At the PBE level, In3AsSb2 (space group I-4m2) shows an a-axis lattice constant of 4.596 Å, a cell parameter along the c axis of 19.41 Å, a D_calc of 5.372 g/cc, an avg. NN distance rNN of 2.791 Å and a shortest interatomic contact of 2.731 Å.

At the PBEsol level, carbon incorporated on the nitrogen sublattice (C_N) (site 1 of 3) in SrSi6N8 (space group Imm2) (substituted fraction x = 1/16) shows an a-axis lattice constant of 7.845 Å, a b-axis lattice constant of 9.401 Å, a cell parameter along the c axis of 4.829 Å, an average distance from the impurity site to the 2 nearest atoms of 1.783 Å and an atomic volume change ΔΩ/Ω0 of 0.856 %.

According to PBE, AgNiMn2 (space group P4/mmm) has an a-axis lattice constant of 2.871 Å, a cell parameter along the c axis of 7.034 Å, a D_calc of 7.916 g/cc, an avg. NN distance rNN of 2.614 Å and a shortest interatomic contact of 2.536 Å.

According to PBEsol, Al2CS (space group R3m) has an a-axis lattice constant of 3.399 Å, a cell parameter along the c axis of 18.89 Å, a D_calc of 2.583 g/cc, an avg. NN distance rNN of 2.011 Å and a shortest interatomic contact of 1.832 Å.

At the PBEsol level, silicon incorporated on the phosphorus sublattice (Si_P) in TiPN3 (space group C2/c) (substituted fraction x = 1/8) (remark: doubtful: the cells may differ in a second way, such as a distortion that only some of them made, so their differences needn't come from the stated change) shows an a-axis lattice constant of 9.336 Å, a b-axis lattice constant of 8.666 Å, a cell parameter along the c axis of 4.978 Å and an atomic volume change ΔΩ/Ω0 of 0.714 %.

At the PBE level, rock-salt RbI (space group Fm-3m) shows an a-axis lattice constant of 7.492 Å. When it is measured, a = 7.325 Å (NaCl structure, x-ray diffraction).

According to r²SCAN, GaZnPS (space group R3m) has an a-axis lattice constant of 3.832 Å and a cell parameter along the c axis of 18.82 Å.

According to PBEsol, gallium incorporated on the zinc sublattice (Ga_Zn) in ZnCdMgO3 (space group P3m1) (substituted fraction x = 1/4) has an a-axis lattice constant of 3.096 Å, a cell parameter along the c axis of 7.796 Å, an average distance from the impurity site to the 6 nearest atoms of 2.059 Å and an atomic volume change ΔΩ/Ω0 of 0.989 %.